According to DFT (LDA), orthorhombic CoNi3Si8 [Pmmm, #47] ((001)-plane biaxial strain: -1%) (remark: doubtful) has a mean density of states in a window of roughly ±0.4 eV centred on EF of 0.212 states/eV per atom.

At the DFT (r2SCAN) level, cubic Mn3InC [Pm-3m, #221] (AFM stacking of FM (111) layers) shows a mean density of states in a window of roughly ±0.4 eV centred on EF of 0.810 states/eV per atom and a largest on-site spin moment of 2.771 μB.

At the DFT (PBEsol) level, rhombohedral Pt6TeSe5 [R32, #155] shows a mean density of states in a window of roughly ±0.4 eV centred on EF of 0.526 states/eV per atom.

According to DFT (r2SCAN), orthorhombic Zr3Ti5Si8 [Pmm2, #25] (at 6 GPa) has a mean density of states in a window of roughly ±0.4 eV centred on EF of 0.503 states/eV per atom.

At the DFT (PBEsol) level, AuCu5Sn6 [P-3m1] (-1.5% biaxial strain in the (10-10) plane) shows a mean density of states in a window of roughly ±0.4 eV centred on EF of 0.320 states/eV per atom, a total energy per atom referenced to zero strain of 4.153 meV/atom and an average in-plane stress (tensile positive) of -2.228 GPa.

At the DFT (PBE) level, Fe3Pt3PdNi5 [Pm] (+1% uniaxial strain along [100]) shows a mean density of states in a window of roughly ±0.4 eV centred on EF of 0.940 states/eV per atom, a spin polarization ratio near the Fermi energy of -54.26 %, a largest on-site spin moment of 3.086 μB, a total energy per atom referenced to zero strain of 0.810 meV/atom and an applied uniaxial stress (σ > 0 for tension) of 2.113 GPa.

According to DFT (LDA), monoclinic Ta2Mo2S5Se3 [Pm, #6] (+3% shear, axes [100] and [010]) (remark: doubtful) has a mean density of states in a window of roughly ±0.4 eV centred on EF of 0.466 states/eV per atom.

According to AM05, monoclinic Hf4Zr2CN5 [Cm, #8] has a mean density of states in a window of roughly ±0.4 eV centred on EF of 0.277 states/eV per atom.

At the DFT (r2SCAN) level, orthorhombic Hf2WVO8 [Cmmm, #65] ((100)-plane biaxial strain: -1%) shows a mean density of states in a window of roughly ±0.4 eV centred on EF of 0.286 states/eV per atom, a spin polarization ratio near the Fermi energy of 75.25 %, a largest on-site spin moment of 1.899 μB, a total energy per atom referenced to zero strain of 4.017 meV/atom and an average in-plane stress (tensile positive) of -5.522 GPa.

According to DFT (PBEsol), monoclinic Hf5InN6 [C2/m, #12] has a mean density of states in a window of roughly ±0.4 eV centred on EF of 0.248 states/eV per atom.

According to revPBE, Ti2PtNiSi2 [P21/m] has a mean density of states in a window of roughly ±0.4 eV centred on EF of 0.507 states/eV per atom.

According to DFT (r2SCAN), trigonal Ag2CuSn [P3m1, #156] (at 4 GPa) (remark: doubtful) has a mean density of states in a window of roughly ±0.4 eV centred on EF of 0.331 states/eV per atom.

At the DFT (r2SCAN) level, PtNiSi2 [Cc] shows a mean density of states in a window of roughly ±0.4 eV centred on EF of 0.252 states/eV per atom.

According to DFT (PBEsol), orthorhombic Co3IrSi8 [Cmmm, #65] (at 4 GPa) has a mean density of states in a window of roughly ±0.4 eV centred on EF of 0.336 states/eV per atom.

At the vdW-DF-C09 level, Ti8Si7Ge [P2/m] (+1.2% uniaxial strain along [100]) shows a mean density of states in a window of roughly ±0.4 eV centred on EF of 0.594 states/eV per atom.

At the PBE+D3(BJ) level, monoclinic TaPtSe4 [C2/c, #15] (uniaxial strain ε = -0.75% along [010]) (remark: doubtful) shows a mean density of states in a window of roughly ±0.4 eV centred on EF of 0.503 states/eV per atom.